compound & system & functional & remark & result \\
\hline
substitutional B on Si sites at the (113) twin boundary of C54-TiSi2 & one solute atom per 0.72 nm², with a the shortest axis and c the longest & RPBE & not checked against measurements; the solute relaxes over 1 Å off that site & energy of the solute at its most stable segregation site minus that on a substitutional site in bulk TiSi2 -1.58 eV \\
S substituting for Ti at the coincidence interface of C54 TiSi2(001) with Si-terminated 3C-SiC(111) & one solute atom per 0.59 nm², matched at 3:7 surface cells, rotated by 10.7°, SiC strained by 1.6% and 1%, with a the shortest axis and c the longest & DFT-PBEsol & not checked against measurements; an idealized interface, with no sites tried inside the SiC; the solute relaxes over 1 Å off that site & energy of the solute at its most stable segregation site minus that on a substitutional site in bulk TiSi2 -2.61 eV \\
substitutional Sb on the Si site at the coherent C54 TiSi2(001)/O-terminated α-quartz SiO2(0001) interface & substituting for Si 3.4 Å from the interface plane, one solute atom per 0.59 nm², matched at 1:1 surface cells, rotated by 0.1°, SiO2 strained by -2.9% and -3.4%, with a the shortest axis and c the longest & DFT-r2SCAN & not checked against measurements; an idealized interface, with no sites tried inside the SiO2 & segregation energy E_seg (zero: solute substituting in bulk TiSi2, negative: bound) -0.09 eV \\
Si substituting for Ti at the metastable form of the coincidence interface of C54 TiSi2(001) with N-terminated TiN(111) & one antisite atom per 1.38 nm², matched at 7:19 surface cells, rotated by 4.2°, TiN strained by -3.1% and -3.6%, with a the shortest axis and c the longest & DFT-r2SCAN & not checked against measurements; an idealized interface, with no sites tried inside the TiN; the clean interface may be only metastable & energy of the solute at its most stable segregation site minus that on a substitutional site in bulk TiSi2 -2.52 eV \\